Calculations on Rh(CF3C(O)CC(CF3)O)(CO)2 adsorbed on Rh(211) with r²SCAN+rVV10//rev-vdW-DF2 (remark: the same calculation in rev-vdW-DF2 missed its lab check; the slab's lower magnetic state isn't used) yield a ΔEf (vs. Rh(s), CH₄(g), H₂O(g), HF(g), H₂(g)) of 11.33 eV.
Calculations on gaseous Ir(CO)3(NO) (name: tricarbonyl(nitrosyl)iridium) with B2GP-PLYP-D3(BJ)//ωB97X-D3(BJ) (remark: not checked against measurements; spin-contaminated) yield an electron affinity E(optimized neutral) − E(optimized anion) of 0.92 eV and an anion vertical electron detachment energy (VEDE) of 2.48 eV.
Calculations on gaseous MoCl4(PMe3)2 (name: tetrachlorobis(trimethylphosphine)molybdenum) with ωB97X-D3(BJ) yield a ZPE of 6.454 eV.
Calculations on adsorbed SiF on Si-terminated IrSi(011), with lattice axes ordered b < a < c (in-plane cell area 1.57 nm²) with optB88-vdW//rev-vdW-DF2 (remark: not checked against measurements) yield a mean formation energy per adsorbate at 0.6 per nm², referenced to HF(g), SiH₄(g) and H₂(g) of -2.09 eV, a mean formation energy per adsorbate at 2.5 per nm², referenced to HF(g), SiH₄(g) and H₂(g) of -2.37 eV, a mean formation energy per adsorbate at 5.1 per nm², referenced to HF(g), SiH₄(g) and H₂(g) of -2.30 eV, a mean formation energy per adsorbate at 5.7 per nm², referenced to HF(g), SiH₄(g) and H₂(g) of -2.18 eV, a mean formation energy per adsorbate at 6.4 per nm², referenced to HF(g), SiH₄(g) and H₂(g) of -2.06 eV and a mean formation energy per adsorbate at 7.6 per nm², referenced to HF(g), SiH₄(g) and H₂(g) of -1.88 eV.
With DD-PBE0 on HSE06 geometries, we obtain for a nitrogen-on-aluminum antisite (N_Al) in wurtzite AlN (charge +3, spin 1/2, about Cs symmetry, nucleus: Al with 4 N at 1.87 to 1.91 Å, 1.91 Å from the atom with the most spin) a quadrupole coupling constant CQ(²⁷Al) of 5.62 MHz and a ∫(ρ↑ − ρ↓) dV over the atom's Voronoi cell of 0.002 electrons.
With r²SCAN with semicore states, we obtain for an O atom (bonded to 1 Ga and 2 Zn at 1.81 to 2.04 Å) in amorphous InGaZnO₄ quenched at 3 K/ps (quenched, defect-free, sample ID 5) (remark: such values missed their lab check; a learned potential made the glass) a ¹⁷O quadrupole coupling C_Q (eQV_zz/h) of 4.36 MHz.
Calculations on Ti(CH₃)Cl₃ + Si₂H₆ → Ti(SiH₃)(CH₃)Cl₂ + SiH₃Cl (silylation, gas phase) with ωB97X-D3(BJ) yield an entropy change of the reaction at 298 K and 1 bar of 23.8 J/(mol K) and a zero-point energy correction to the reaction enthalpy of -2.2 kJ/mol.
With r²SCAN + dilute-defect thermodynamics, we obtain for Re₂Al (I4/mmm) (Re excess of 0.2 at.%) (remark: this method missed its lab check on diffusion in compounds; the path's top is no true saddle, so the barrier is a little low) a Q_eff (Re vacancy, ∥ c, 300 °C), formation plus migration of 6.95 eV.
With r²SCAN, we obtain for an In atom (neighbours O at 2.06, 2.11, 2.12, 2.28 and 2.37 Å; nearest metal In at 3.20 Å; 2.33 Å from the defect) at an O vacancy (charge +1; the missing O was bonded to 2 In and 1 Ga; nearest metals In at 2.1 Å, In at 2.3 Å, Ga at 3.3 Å, In at 3.4 Å and In at 3.6 Å) in amorphous oxide of In and Ga in the atomic ratio 1:1 (remark: not checked against measurements; a learned potential made the glass; it may ionize in a larger cell; this method's Ga and In couplings were 30 to 70% too small in two measured radicals; the isotropic part lacks core polarization; this form is never the stable one in HSE06) an isotropic hyperfine constant A_iso of ¹¹⁵In of 501 MHz, a smallest-magnitude principal value of the ¹¹⁵In hyperfine tensor of 493 MHz, a second-strongest principal hyperfine coupling to the indium-115 nucleus of 494 MHz and a ¹¹⁵In hyperfine interaction along the principal axis of strongest coupling of 517 MHz.
With HSE06 on r²SCAN geometries, we obtain for an In atom (bonded to 6 O; 2.68 Å from the defect) at interstitial H (charge +1; as a hydroxyl; nearest metals Zn at 2.4 Å, In at 2.7 Å, In at 2.7 Å, Zn at 2.8 Å and In at 2.9 Å) in amorphous oxide of In and Zn in the atomic ratio 2:1 (remark: such values missed their lab check, which had only other elements; a learned potential made the glass; includes a lasting rearrangement of the glass) a nuclear quadrupole interaction constant C_Q(¹¹⁵In) of 149 MHz.
Calculations on (cyclopentadienyl)tris(dimethylamido)hafnium adsorbed on a full inhibitor layer of butylphosphonic acid (bound by BuPO3H2 + OH* → PC4H10O3* + H2O; 3.4 per nm²) on OH-terminated amorphous SiO₂ (4.1 OH nm⁻²) (A = 1.45 nm² per cell) with transition-state theory on optB88-vdW//r²SCAN+rVV10 (remark: not checked against measurements; one patch of a glass that a learned potential made; the slab has a lower form; with estimated vibrations) yield a 150 °C rate constant for desorption as the intact molecule, as log10(k/s⁻¹) of 8.2, a 250 °C rate constant for desorption as the intact molecule, as log10(k/s⁻¹) of 10.3 and a 350 °C rate constant for desorption as the intact molecule, as log10(k/s⁻¹) of 11.7.
With PBEsol on rescaled r²SCAN geometries, we obtain for a freestanding 0.46-nm-thick (111)-oriented thin film of Mo₃Al (Pm3̄n) (7-layer slab, Al-terminated on both sides) (remark: this method missed its lab check on elements' work functions) a Φ of 4.05 eV.
Calculations on GaN:S (P6_3mc, N_S = 9.2×10²⁰ cm⁻³, substitutional on 2.08% of the N sublattice) (neutral dopants in a periodic supercell, undoped r2SCAN lattice parameters, without SOC) with LAK on r²SCAN geometries (remark: not checked against measurements) yield a Fermi energy EF above the conduction-band minimum (CBM) of 1.119 eV.
Calculations on Na on B's site in free-standing monolayer h-BN with r²SCAN+rVV10 + spin-orbit coupling (remark: the conduction band edge is a weakly bound state; such values missed their lab check) yield a (0/+) donor level below the conduction band of 5.70 eV, a (−/0) acceptor level below the conduction band of 2.38 eV and a (2−/−) double acceptor level below the conduction band of 0.13 eV.
With PBEsol ΔSCF on r²SCAN+rVV10 geometries, we obtain for a C atom (in CH3Zn; bonded to 3 H and Zn) of reacted ZnMe2 (split into CH3Zn (on O) and CH3 (on Al)) on clean (0001)-oriented α-Al₂O₃ surface (areal coverage of 0.73 per square nanometer) (remark: not checked against measurements; other products may be lower) a core-level C 1s binding-energy shift (relative to C bonded to 3 H and Zn in gaseous ZnMe2) of -1.52 eV.
Calculations on a Zn atom (bonded to 4 O; 3.84 Å from the defect) at an O vacancy (charge 0; the missing O was bonded to 4 Zn; nearest metals Zn at 1.6 Å, Zn at 1.7 Å, Zn at 1.7 Å, Zn at 1.9 Å and Zn at 3.7 Å) in amorphous oxide of Ga and Zn in the atomic ratio 1:5 with r²SCAN (remark: not checked against measurements; a learned potential made the glass; with the core hole its sign may differ) yield an initial-state Zn 1s binding energy relative to the average for zinc in the defect-free film of 0.12 eV and a Zn 1s BE shift (initial state only, same atom, defective minus pristine) of 0.02 eV.